We ran r2SCAN+rVV10 on a top In atom (originally bonded to 3 O and 3 F) carrying 1 PMe3 on fluorinated bixbyite In2O3(111), with 3.4 F per nm² (1.78 nm² cell) (remark: a state may be metastable) and found that its Bader charge of the In atom is 1.78 e, its combined Bader charge of the ligands is 0.40 e, its outward displacement of the In atom is 0.22 Å, its shortest In–surface bond length is 2.12 Å and its number of unbroken bonds between the In atom and the surface is 6.

When a top In atom (originally bonded to 6 F) carrying 3 Me2amd (the surface has 3 F fewer; Me2amd = N,N'-dimethylacetamidinate) on InF3(01-12) facet (1.17 nm² surface cell) is calculated with r2SCAN+rVV10 (remark: a state may be metastable; crowded by its periodic images), the Bader charge of the In atom is 1.91 e, the combined Bader charge of the ligands is -1.36 e, the outward displacement of the In atom is 1.94 Å, the shortest In–surface bond length is 2.12 Å and the number of unbroken bonds between the In atom and the surface is 2.